With RPBE, we obtain for Pt_3/(2×1)-O/Mo(110) (θ_O = 0.5 ML, O at 3-fold hollow sites) (lowest form found, including any reaction with the surface) (remark: the same calculation in r2SCAN+rVV10 missed its lab check; it reacts with the surface, and a lower structure may well be missing) a formation energy per metal atom (reference: bulk metal) of -0.15 eV and an energy released per atom on forming the adsorbed cluster from free gas-phase atoms (positive if exothermic) of 4.98 eV.
With r2SCAN on HSE06 geometries, we obtain for N on O's site next to S on O's site in wurtzite ZnO (space group P63mc) (charge 0, spin 1/2, about Cs symmetry, nucleus: Zn with 2 O at 1.95 Å, 1 N at 1.98 Å and 1 S at 2.26 Å, 1.98 Å from the atom with the most spin) (remark: the isotropic part lacks core polarization) a ⁶⁷Zn Fermi contact parameter a of -21.3 MHz and a b(⁶⁷Zn) (hyperfine convention A∥ = a + 2b) of 6.00 MHz.
Calculations on a C atom (in C11H25HfN3; bonded to H, 2 C and Hf; one of 5 alike) of reacted HfCp(NMe2)3 (turned into C11H25HfN3 (with H2 from the slab, on O)) on hydroxylated β-Ga2O3(010) surface with 5.8 terminal and 5.8 bridging OH groups per nm² (coverage 0.73 per nm²) with r2SCAN+rVV10 (remark: other products may be lower) yield a C-H bond distance of 1.08 Å, a shortest C-C bond distance of 1.41 Å, a longest C–C bond length of 1.42 Å, a C-Hf bond distance of 2.48 Å and a perpendicular height above the outermost heavy atom of the adsorbate-free substrate of 2.4 Å.
With DFT-r2SCAN, we obtain for substitutional Bi on the Zr site (Bi_Zr) in monoclinic zirconium oxide (space group P21/c, monoclinic) (net spin 1 μB at charge 0 and 0 μB at charge -1) (remark: one charge is never the lowest (negative U); such values missed their lab check) an emission FWHM at 0 K for electron capture in charge state 0 of 0.55 eV.
Calculations on a Si-site vacancy close to the interface of a HfO2/SiO2 bilayer on Si(110) (2.8 Å into the Si from interface 1, the upper (110) face of Si against SiO2, at a site bonded to 4 Si) with DFT-HSE06 (remark: one site in one model; one charge is only metastable; this method missed its lab check; includes rebonding) yield a configuration-coordinate difference ΔQ between the 0 and -2 charge states of 19.3 amu^½ Å.
Calculations on a substrate-free ultrathin film of anatase-type TiO2 (parent space group I41/amd, (101) orientation, 6 cation layers) (2×1 cell, bare, doped with 2 Y for Ti and 1 O vacancy per 39 Å² cell, dopants in the second cation layer) with LDA on r2SCAN+rVV10 geometries (remark: not checked against measurements) yield a solution energy (taking up bixbyite Y2O3 and giving off rutile TiO2) of 0.978 eV per Y and a doping-induced change in the vacuum level difference (dopant-side surface minus opposite surface) of -0.43 eV.
Calculations on S-doped In2O3 (Ia-3, 9.5×10²⁰ cm⁻³, 2.08% of O sites substituted) (periodic array of neutral dopants, at the undoped r2SCAN lattice, no spin-orbit coupling) with DFT-r2SCAN (remark: not checked against measurements) yield a valence-band shift ΔEv relative to the undoped crystal, aligned at the host cores of -0.019 eV, an unfolded weight at the valence band edge Ev of 91 %, an atom-projected weight of S at the valence band edge EV of 5.0 %, a change in CBM energy due to doping, with the host atom cores as reference of 0.085 eV, a spectral weight retained by the conduction band edge of 97 % and a sulfur character of the conduction band edge of 1.2 %.
Calculations on the reaction F(g) → F(surface) on initially bare Nb(110), after adsorbing 13.0 F per nm² (0.92 nm² cell) with rev-vdW-DF2//r2SCAN+rVV10 (remark: r2SCAN+rVV10 missed its lab check) yield a ΔEr averaged over coverage from 0 to this value of -5.93 eV.